First-principles data

formula	symmetry	system	functional	remark	result
B4 Mo1 Nb1	P6/mmm	-	PBEsol	-	density of states within about 0.4 eV of the Fermi level 0.383 states/eV per atom
molybdenum monoboride	C2/c	Mn dopant on a Mo site (MnMo), 1-in-14 replacement	r²SCAN	-	density of states within about 0.4 eV of the Fermi level 0.405 states/eV per atom; spin polarisation near the Fermi level -0.52 %; net spin moment of the cell 2.939 μB; largest spin moment on one atom 3.076 μB
Pd3 Pt1 Se8	R-3	-	PBEsol	-	density of states within about 0.4 eV of the Fermi level 0.568 states/eV per atom; energy of mixing from PdSe2 and PtSe2 in the Pa-3 structure -0.012 meV/atom
Ni1 Pt1 V1	Imm2	Li dopant on a Ni site (Li_Ni), Li doping level: 11.1%	PBE	-	density of states within about 0.4 eV of the Fermi level 0.838 states/eV per atom
L10 NiPt	P4/mmm	neutral Pt vacancy, 32-atom cell	PBE	-	density of states within about 0.4 eV of the Fermi level 1.467 states/eV per atom; spin polarisation near the Fermi level -44.62 %; net spin moment of the cell 17.39 μB; largest spin moment on one atom 0.821 μB
Mo3 S8 Ta1	P-6m2	As dopant on a S site (AsS) (site 1 of 4), 1-in-24 replacement	r2SCAN+D3(BJ)	-	density of states within about 0.4 eV of the Fermi level 0.188 states/eV per atom
Ag1 Al1 Sb2 Te5	P3m1	Ge dopant on an Al site (GeAl), 1-in-4 replacement	LDA	-	density of states within about 0.4 eV of the Fermi level 0.270 states/eV per atom
Pt2 Si4 Ti1 Zr1	Pm	Au dopant on a Pt site (AuPt) (site 1 of 2), Au doping level: 25%	rSCAN	-	density of states within about 0.4 eV of the Fermi level 0.367 states/eV per atom
dipalladium silicide	I4/mmm	Cd dopant on a Pd site (CdPd), +1.5% (001) epitaxial strain, dopant fraction 1/16	PBEsol	-	density of states within about 0.4 eV of the Fermi level 0.475 states/eV per atom
Cu1 Si2 Zr1	P4/nmm	neutral Cu vacancy defect (VCu), simulation box of 32 atoms	PBEsol	-	density of states within about 0.4 eV of the Fermi level 0.388 states/eV per atom
Mo1 S8 Sn1 W2	P3m1	-	GFN1-xTB (tight binding)	-	density of states within about 0.4 eV of the Fermi level 0.085 states/eV per atom
C5 Ge1 Si4 Sn2	P3m1	neutral H interstitial defect (H_i), simulation box of 36 atoms	SCAN	-	density of states within about 0.4 eV of the Fermi level 0.073 states/eV per atom
CoNiSi4	R-3m	Pt substituting for Ni, 1 in 4	PBEsol	-	density of states within about 0.4 eV of the Fermi level 0.204 states/eV per atom
Co8 Sn4 Ti3 V1	Pm-3m	-	PBEsol	-	density of states within about 0.4 eV of the Fermi level 0.768 states/eV per atom; spin polarisation near the Fermi level -5.15 %; largest spin moment on one atom 1.027 μB; energy of mixing from VCo2Sn and TiCo2Sn in the Fm-3m structure -1.907 meV/atom
ZrCuSiAs	P4/nmm	neutral As interstitial, 32-atom cell	r2SCAN+rVV10	-	density of states within about 0.4 eV of the Fermi level 0.296 states/eV per atom
Co2 Ni1 Si6	P-3m1	-	WC	-	density of states within about 0.4 eV of the Fermi level 0.245 states/eV per atom
S3 Ta1 Te1 W1	P3m1	-	optB86b-vdW	doubtful	density of states within about 0.4 eV of the Fermi level 0.392 states/eV per atom
Ge3 Si3 V1 W2	Cm	-	PBEsol	-	density of states within about 0.4 eV of the Fermi level 0.300 states/eV per atom; energy of mixing from VW2Si6 and VW2Ge6 in the C2/m structure 26.22 meV/atom
Nb1 O8 Ti1 Zr2	Pmmm	-	PBEsol	doubtful	density of states within about 0.4 eV of the Fermi level 0.303 states/eV per atom; spin polarisation near the Fermi level 25.27 %
Hf3Ta2S6Se4	P3m1	Bi substituting for Se (site 4 of 4), 1 in 12	rev-vdW-DF2	-	density of states within about 0.4 eV of the Fermi level 0.360 states/eV per atom
C2 Mo1 Si1	P3m1	-	r²SCAN	-	density of states within about 0.4 eV of the Fermi level 0.320 states/eV per atom
pentatantalum trisilicide	Fmmm	neutral Si vacancy defect (VSi) (10-fold site), simulation box of 32 atoms	LDA	-	density of states within about 0.4 eV of the Fermi level 0.371 states/eV per atom
B4 Co1 Fe1 Mo4	P4/m	-	SCAN	-	density of states within about 0.4 eV of the Fermi level 0.485 states/eV per atom; spin polarisation near the Fermi level -6.63 %; largest spin moment on one atom 2.220 μB
Co1 Fe1 La2 Si2	P-4m2	Au dopant on a Co site (AuCo), 1-in-4 replacement	PBEsol	doubtful: the average over energy may be far from the value at the Fermi level itself, and can even change the other way	density of states within about 0.4 eV of the Fermi level 0.650 states/eV per atom
Ir3 O8 W1	Cmmm	As dopant on an O site (AsO) (site 1 of 3), 1-in-16 replacement	PBEsol	-	density of states within about 0.4 eV of the Fermi level 0.409 states/eV per atom
Au2 P2 Pb1	Cmcm	Mg dopant on an Au site (MgAu) (2-fold site), 1-in-12 replacement	r²SCAN	-	density of states within about 0.4 eV of the Fermi level 0.305 states/eV per atom
Hf1 Re2	P6_3/mmc	-	r²SCAN	-	density of states within about 0.4 eV of the Fermi level 0.776 states/eV per atom
iridium	-	-	PBE	-	density of states within about 0.4 eV of the Fermi level 0.927 states/eV per atom
Hf1 N4 Zr3	Pm-3m	-	WC	-	density of states within about 0.4 eV of the Fermi level 0.330 states/eV per atom
Pt3TeSe5	P3m1	neutral Pt vacancy (site 2 of 3), 36-atom cell	r2SCAN+D3(BJ)	-	density of states within about 0.4 eV of the Fermi level 0.311 states/eV per atom
ditantalum silicide	I4/mcm	Ge dopant on a Si site (GeSi), 1-in-8 replacement	LDA	-	density of states within about 0.4 eV of the Fermi level 0.592 states/eV per atom
NiSbS	P213	neutral S-on-Sb antisite, 24-atom cell	LDA	-	density of states within about 0.4 eV of the Fermi level 0.518 states/eV per atom